[DD-PBE0] substitutional N at the O site in amorphous InGaZnO4, at an O site originally bonded to Zn at 1.97 Å, In at 2.06 Å, In at 2.20 Å, In at 2.21 Å (remark: a learned potential made the glass; not checked against measurements, and a related check on crystals missed; one site in one model): reaction energy for filling the oxygen vacancy with ½N2 (charge state 0 → -1, Fermi level at the CBM, negative if favorable) = 0.21 eV, reaction energy for filling the oxygen vacancy with ½N2 (charge state +2 → -1, Fermi level at the CBM, negative if favorable) = -1.12 eV
[RPBE//rev-vdW-DF2] O2 on the (0001) surface of ruthenium (remark: the same calculation in rev-vdW-DF2 missed its lab check; some starts fell apart, so it may be short-lived): energy of adsorption (negative = exothermic) = -0.36 eV, reaction energy of formation from gaseous H2O and gaseous H2 = 4.36 eV
[ωB97M-V//ωB97X-D3(BJ)] homogeneous gas reaction in which MoCl5 and AlH(CH3)2 swap ligands to yield MoHCl4 and Al(CH3)2Cl (remark: not checked against measurements): ΔH of reaction at 298 K = -126.6 kJ/mol, molar Gibbs energy change on reaction at 100 °C and a pressure of 1 bar = -131.5 kJ/mol, molar Gibbs energy change on reaction at 200 °C and a pressure of 1 bar = -132.5 kJ/mol, molar Gibbs energy change on reaction at 300 °C and a pressure of 1 bar = -133.3 kJ/mol, molar Gibbs energy change on reaction at 400 °C and a pressure of 1 bar = -134.0 kJ/mol
[HSE06-D3(BJ)//r2SCAN+rVV10] hydroxylated m-HfO2(-111) (2.3 terminal OH nm⁻², 2.3 bridging OH nm⁻²), reaction O-H* + Hf(MeCp)2Me(OMe) → O-Hf(MeCp)2Me* + MeOH (first ligand exchange), 1.31 nm² cell (remark: r2SCAN+rVV10 missed its lab check on barriers; a lower path may exist): activation energy from the adsorbed state = 0.66 eV, apparent barrier referenced to separated reactants = -1.19 eV, reverse barrier from an intermediate = 0.37 eV, overall energy barrier including desorption (largest rise from any state to a later one) = 0.66 eV
[ωB97X-D3(BJ)] gaseous In(O)H⁻, doublet, anion of: hydridooxoindium: In–O distance = 1.917 Å, In–H distance = 1.834 Å, H–In–O valence angle = 123 °
[scalar-relativistic PBE0] an isolated pair of neutral B and Cu atoms, lowest electronic state found, spin-unrestricted (remark: unlike r2SCAN's): excess of α over β electrons at an interatomic distance of 1.4 Å = 0.00
[ωB97M-V/C-PCM//B3LYP-D4 with no outer waters] aqueous equilibrium [Fe(H2O)6]³⁺ + P2O7⁴⁻ ⇌ [Fe(HP2O7)(OH)(H2O)3]⁻ + 2 H2O, ligand, in any protonation state: pyrophosphate (remark: the same calculation in ωB97M-V/SMD missed its lab check): log K for binding at 25 °C = 78.8
[scalar-relativistic r2SCAN] an isolated pair of neutral Cl and Fe atoms, lowest electronic state found, the interaction energy over the bare nuclei's repulsion (remark: not checked against measurements): screening function at an interatomic distance of 0.2 Å = 0.265, screening function at an interatomic distance of 0.25 Å = 0.209, screening function at an interatomic distance of 0.3 Å = 0.164, screening function at an interatomic distance of 0.35 Å = 0.129, screening function at an interatomic distance of 0.4 Å = 0.103, screening function at an interatomic distance of 0.45 Å = 0.0825
[transition-state theory on rev-vdW-DF2//r2SCAN+rVV10] amorphous SiO2 with 4.1 OH per nm², reaction O-H* + Ru(tmm)(CO)3 → O-Ru(CO)3(tmm·H)* (Ru(tmm)(CO)3 = tricarbonyl(trimethylenemethane)ruthenium) at a full inhibitor layer of (3-aminopropyl)triethoxysilane (bound by APTES + H* → SiC7H18NO2* + C2H6O; 1.4 per nm²), less one molecule per cell,, 1.45 nm² cell, gas at 10 Pa (remark: not checked against measurements; from a constrained structure, not a true saddle; one patch of a glass that a learned potential made; the slab has a lower form; with estimated vibrations): activation energy of the reaction from the adsorbed state, from the local Arrhenius slope at 250 °C = 1.28 eV, common logarithm of the forward reaction rate coefficient (per second, from the adsorbed state) at 250 °C = -0.4, lg(k_rev/s⁻¹), T = 250 °C = 0.8, base-10 logarithm of the per-site forward rate in s⁻¹ at 250 °C, assuming no reverse reaction = -8.1
[r²SCAN] an extra Ir atom in amorphous Al2O3, charge +3, Fermi level at mid-gap, mean over cells' lowest sites (remark: not checked against measurements; a learned potential made the glass; the glass settled further in some cells): dissolution energy relative to bulk Ir = 6.13 eV, formation energy with μ_Ir set to the energy of an isolated Ir atom = -0.97 eV
[HSE06 (relaxed in HSE06)] F_O defect in a-In-Zn-O (In/Zn = 5/1), at an O site originally bonded to Zn at 1.86 Å, Zn at 1.98 Å, In at 2.04 Å (remark: a learned potential made the glass; not checked against measurements; one site in one model; the ion has left its site, so it's more like an interstitial near a neutral vacancy; includes a lasting rearrangement of the glass): (−/+) transition level below the conduction band = -0.69 eV
[HSE06 ΔSCF] amorphous Al2O3 on an amorphous InGaZn4O7 substrate, mean line of the regular O atoms inside the amorphous Al2O3 in a stack (remark: one small model of the interface; includes this model's interface dipole): ΔBE(O 1s) vs. the amorphous InGaZn4O7 interior mean = 0.48 eV
[rev-vdW-DF2] Ir(acac)2* → Ir(acac)* + acac* on Ir(111), acac: acetylacetonate (remark: the barrier may be too low, as DFT didn't follow the whole path; DFT didn't follow the whole path; the saddle is mainly another motion than the bond's breaking): Ir-O separation at the saddle point for the dissociating bond = 2.88 Å, modulus of the imaginary harmonic frequency of the transition structure on a rigid slab = 76 cm^-1, net atomic Bader charges summed over the adsorbate in the transition state = -0.14 e, zero-point vibrational energy correction to the forward reaction barrier = -0.09 eV
[RPBE] a single Cu adatom on bare θ-TaN(0001), ending in Ta (remark: the same calculation in r2SCAN+rVV10 missed its lab check on barriers): ΔE_hop, easy direction = 0.148 eV
[PBEsol] clean Si0.5Ge0.5(001)-2×1, band of the antisymmetric deformation of SiH3 bonded to Si (2 modes per cell) at the reacting site after the step SiH4(g) → SiH3* + H* (at the two atoms of one dimer (bare Si and bare Si)), 2.5 nm² cell (remark: the product may have lower forms): intensity-weighted centroid of the harmonic frequencies = 886 cm^-1
[PBEsol] Ni2Al3 (space group P-3m1), interstitial Ni (remark: not checked against measurements): effective E_f of the defect in stoichiometric material at 300 °C = 0.53 eV
[r²SCAN] amorphous In-Zn-O with In:Zn = 1:1, O atom (bonded to 1 In and 3 Zn at 1.93 to 2.17 Å), defect-free, quenched sample 3 (remark: such values missed their lab check; a learned potential made the glass; the sign means little, as η is near 1): ¹⁷O QCC (C_Q) = -2.77 MHz, electric field gradient asymmetry parameter = 0.96
[ωB97X-D3(BJ)] gas-phase protolysis Pt(MeCp)(CH3)3 + HCOOH → Pt(HCOO)(MeCp)(CH3)2 + CH4: Pt-O distance (new bond, first product) = 2.04 Å, Mayer bond order of the new Pt-O bond in the first product = 0.64, q_Hirshfeld(Pt) in product 1 = 0.55 e, newly formed H–C bond distance in product 2 = 1.10 Å, Mayer bond order (MBO) of the newly formed H–C bond in the second product = 1.00
[DD-PBE0 on HSE06 geometries] diamond cubic Si (space group Fd-3m), As on Si's site next to Zn on Si's site, charge 0, spin 1/2, about Cs symmetry, nucleus: Si with 3 Si at 2.33 to 2.36 Å and 1 Zn at 2.41 Å, with the most spin, mean of 2 alike: Voronoi spin population of the atom = 0.142 electrons
[B3LYP-D4/C-PCM with no outer waters] [LaF(OH)(H2O)6]⁺(aq), distorted dodecahedral, singlet: highest harmonic frequency = 3841 cm^-1
[DLPNO-CCSD(T)/CBS//B3LYP-D4 plus ωB97M-V/SMD solvation] the aqueous cleavage of the Ge-Si bond of GeH2(SiH3)-SiH3 (a cluster model of SiGe) by HF2⁻, 3 further explicit waters, etchant at 1 mol/L, direct path with no adduct (remark: this method missed its lab check; ωB97M-V's barriers for Ge and SiGe are far above those from measured etch rates): activation free energy at 25 °C (largest rise from the reactants or any earlier minimum) = 178.2 kJ/mol, base-10 logarithm of the per-bond Eyring rate in s⁻¹ at 25 °C and an etchant concentration of 1 mol L⁻¹ = -18.4
[r²SCAN] amorphous In-Zn-O with In:Zn = 1:3, Zn atom (neighbours O at 1.94, 1.98 and 2.04 Å; nearest metal Zn at 2.82 Å; 1.9 Å from the defect) with the most spin in its sphere at an O vacancy (charge +1; the missing O was bonded to 1 In and 3 Zn; nearest metals Zn at 1.9 Å, Zn at 1.9 Å, Zn at 2.5 Å, In at 2.6 Å and In at 3.3 Å) (remark: not checked against measurements; a learned potential made the glass; it may ionize in a larger cell; the isotropic part lacks core polarization; this form is never the stable one in HSE06): ⁶⁷Zn Fermi contact coupling constant = 224 MHz, smallest-magnitude principal value of the ⁶⁷Zn hyperfine tensor = 215 MHz, ⁶⁷Zn HFC tensor principal value of intermediate magnitude = 218 MHz, principal ⁶⁷Zn hyperfine coupling constant of largest magnitude = 238 MHz
[LDA] rocksalt-structured GaN with substitutional Er at a cation fraction of 8.33%, stress-free, one quasi-random Ga44Er4N48 cell (remark: the same calculation in r2SCAN+rVV10 missed its lab check): energy above the wurtzite phase = 727.5 meV per formula unit
[PBEsol] perovskite SrTiO3 with 7 Zr for Ti in 8 formula units, one quasi-random cell, stress-free, space group P-1, pseudocubic axes a ≤ b ≤ c (remark: the same calculation in r2SCAN+rVV10 missed its lab check; omits the quantum motion that keeps real SrTiO3 non-polar): soft-mode wavenumber along a = 74 cm^-1, soft-mode frequency ω_s in the b direction = 62 cm^-1, soft-mode wavenumber along c = 81 cm^-1, ratio of the soft-mode dielectric strength to the ionic permittivity along a = 0.20, soft-mode fraction of the ionic dielectric constant along b = 0.31, ratio of the soft-mode dielectric strength to the ionic permittivity along c = 0.25